| crystal | space group | theory | formation energy [eV/atom] |
|---|---|---|---|
| ThAg₂Ba₂Se₅ | C2/m | r2SCAN+rVV10 | -1.65 |
| UI₄Br | P-1 | r2SCAN+rVV10 | -0.99 |
| AuLa₂Ge | Fm-3m | DFT-r2SCAN | -0.84 |
| Hf3VTe8 | R-3m | r2SCAN+rVV10 | -0.82 |
| AgTeAt | C2/m | r2SCAN+rVV10 | -0.08 |
| HfLi₂I₆ | R-3 | r2SCAN+rVV10 | -1.20 |
| C₁₄H₁₅Br₂NO | P-1 | r2SCAN+rVV10 | -0.12 |
| C₁₂H₁₀BiI₃N₂ | P-1 | r2SCAN+rVV10 | -0.06 |
| Pt₃MnMg₂ | Cmmm | DFT-r2SCAN | -0.84 |
| Cu₃Pt₄Cr | I4/mmm | DFT-r2SCAN | -0.25 |
| HgBiTlF₆ | P-31c | DFT-r2SCAN | -2.04 |
| Al₂GaRu₂NiHf₃ | Amm2 | DFT-r2SCAN | -0.68 |